interstitial oxygen in amorphous InGaZnO$_{4}$, charge -1, with O bonded to In at 2.10 Å, Zn at 2.11 Å, In at 2.16 Å by DFT (r2SCAN) (remark: a learned potential made the glass; a lower form of another sort isn't counted) -> atoms-in-molecules (AIM) charge on that oxygen atom -0.98 e